Formula, Case, Functional, Remark, Energy of a hydroxyl with two nearby trapped electrons relative to the hydride in charge state -1 [eV]
H_i in a-In-Ga-Zn-O (In:Ga:Zn = 4:1:1), average over sites, HSE06 (relaxed in HSE06), "a learned potential made the glass; not checked against measurements; some of its traps are shallow in r2SCAN, and may ionise in a larger cell", -0.50
H_i in a-In-Ga-Zn-O (In:Ga:Zn = 2:1:2), average over sites, DFT-r2SCAN, "a learned potential made the glass; not checked against measurements; some of its traps are shallow in r2SCAN, and may ionise in a larger cell", -0.45
"H_i in a melt-quenched a-InGaZnO4 model, dT/dt = -3 K/ps during the quench", average over sites, DD-PBE0, "a learned potential made the glass; not checked against measurements; some of its traps are shallow in r2SCAN, and may ionise in a larger cell", -0.26
H_i in a-In-Ga-Zn-O (In:Ga:Zn = 1:1:2), average over sites, DFT-HSE06, "a learned potential made the glass; not checked against measurements; some of its traps are shallow in r2SCAN, and may ionise in a larger cell", -0.42